Computed values

| Formula | Space group | Functional | N(EF) including spin-orbit coupling [per eV per atom] |
|---|---|---|---|
| CaLaSn | P4/nmm | r2SCAN | 0.39 |
| Y6CTe3S2 | C2/m | r2SCAN | 0.40 |
| Pd2PtPb | P4/mmm | r2SCAN | 0.21 |
| MgPt3In5 | C2/c | r2SCAN | 0.43 |